3C-silicon carbide in F-43m, erbium atom occupying a carbon lattice site, charge state +3, Er relaxed off-center, resembling an interstitial–vacancy pair by r2SCAN + T-matrix (remark: not checked against measurements; the defect's scattering is probably a little low; a charged defect's resonance can depend on the cell's size) => lowest-lying phonon scattering resonance frequency, phase-shift derived, sharp or broad 2.3 THz